Calculated properties

With SevenNet-0 (machine-learned potential), we obtain for Hf3Ti3TeS5Se6 (space group P31m) (close pair) (remark: doubtful: it includes the strain energy of another functional's geometry) a pair interaction energy (negative = attractive) of 0.124 eV. Calculations on neutral Nb on the Ir site in Ta2NbIr (space group P42/mmc) (32-atom cell) with DFT (r2SCAN) yield a mean outward relaxation of the nearest neighbours around the defect of 0.017 Å and a maximum host-atom displacement of 0.022 Å. As measured, undoped Cu3V2O8 (phase not stated) has a band gap of 2.0 eV (indirect). With HSEsol, we obtain for S at the O position (site 1 of 4) in pseudolyonsite (copper(II) orthovanadate) (1 in 16) (remark: not the ground state) a computed largest energy gap near the Fermi level of 2.076 eV, a computed ε(lowest unoccupied) − ε(highest occupied) of 2.076 eV, a total spin magnetic moment of the cell of 6 μB and a largest on-site spin moment of 0.765 μB. With WC, we obtain for a neutral S interstitial in rubidium hydrosulfide (RbHS) (space group Cmcm) (24-atom cell) a computed largest energy gap near the Fermi level of 2.619 eV and a computed ε(lowest unoccupied) − ε(highest occupied) of 2.619 eV. Calculations on La3NiAl5 (space group P31m) with DFT (PBEsol) yield a N(E) within ~0.4 eV of E_F of 0.682 states/eV per atom. Calculations on Pt at the Ir position in Ca2IrInN (space group P4/mmm) (1 in 6) with DFT (PBEsol) yield a N(E) within ~0.4 eV of E_F of 0.458 states/eV per atom. With hybrid DFT (HSE06), we obtain for CoCuAl2 (110) (space group Fm-3m) (10.2 Å film) a computed bandgap of 0.00 eV. With r²SCAN+D3(BJ), we obtain for a neutral S vacancy (site 3 of 7) in W3VS7Se (space group Pm) (24-atom cell) a mean outward relaxation of the nearest neighbours around the defect of 0.038 Å and a maximum host-atom displacement of 0.143 Å. With SOGGA, we obtain for YFe2GeP (100) (space group I4mm) (7.7 Å film) (remark: doubtful) a magnetic moment of 0.07 μB/atom. With hybrid DFT (HSE06), we obtain for La substituting for Zr in ZrS (space group P4/nmm) (1 in 16) an energy of substitution of -0.45 eV. With DFT (r2SCAN), we obtain for the (100) surface of Cd5Se3Te2 (space group I-4m2) (8.8 Å film) an electron affinity of 4.06 eV. With PET-OMAD-S (machine-learned potential), we obtain for neutral Ti on the Ge site in TiIrGe (space group Pnma) (24-atom cell, from the pure elements) an E_f of 1.31 eV.